| Compound | Symmetry | System | Theory | Remark | log10 of the vacancy concentration per host atom required to trap 50% of the I at 100 °C | log10 of the vacancy concentration per host atom required to trap 50% of the I at 400 °C | log10 of the vacancy concentration per host atom required to trap 50% of the I at 800 °C |
|---|---|---|---|---|---|---|---|
| cubic RhAl (rhodium aluminide) | Pm3̄m | I trapped at a vacancy of Rh | RPBE on rescaled r2SCAN geometries | not checked against measurements; the small cell strains the interstitial, raising its energy | -77.6 | -42.9 | -26.9 |
| trigonal Ni₂Al₃ | P3̄m1 | I trapped at a vacancy of Al, energetically most favorable Al site | RPBE on rescaled r2SCAN geometries | not checked against measurements; the lowest interstitial has a host atom off its site, which may take a high barrier to reach; in the undisturbed crystal it would dissolve less, bind to vacancies much more strongly and perhaps move faster; includes the vacancy's move to another kind of site | -49.5 | -27.3 | -16.9 |
| TiC | Fm-3m | I trapped at a vacancy of C | PBEsol on rescaled r2SCAN geometries | not checked against measurements; the small cell strains the interstitial, raising its energy; the small cell strains the trapped impurity, raising its energy | -47.4 | -25.8 | -15.8 |